DFT results

NaSmS2 (R-3m)
functional: r²SCAN
elastic stiffness constant C11: 109 GPa
elastic stiffness constant C12: 28.9 GPa
elastic stiffness constant C13: 23.6 GPa
elastic stiffness constant C33: 64.8 GPa
elastic stiffness constant C44: 25.4 GPa
elastic stiffness constant C14: 3.3 GPa